At the r2SCAN level, orthorhombic LaTa2O6 (space group Pmma) (remark: the magnetic order is undecided) shows a largest atomic moment of 0.05 μB, a magnetisation of 0.03 T, a size of the spin polarisation at Fermi level of 28 % and a lead of parallel spins over the best other order of 0.0 meV per magnetic atom.
At the PBE level, orthorhombic Li9VAs4 (space group Cmm2) shows a largest atomic moment of 1.70 μB, a magnetisation of 0.10 T, a size of the spin polarisation at Fermi level of 100 % and a lead of parallel spins over the best other order of 38 meV per magnetic atom.
At the r2SCAN+U level, tetragonal LuUF8 (space group P-4) (remark: the magnetic order is undecided) shows a largest atomic moment of 0.87 μB, a magnetisation of 0.09 T and a lead of parallel spins over the best other order of 0.0 meV per magnetic atom.
At the r2SCAN level, Sr2Sb (space group P-62m) shows a largest atomic moment of 0.17 μB, a magnetisation of 0.10 T, a size of the spin polarisation at Fermi level of 99 % and a lead of parallel spins over the best other order of 6 meV per magnetic atom.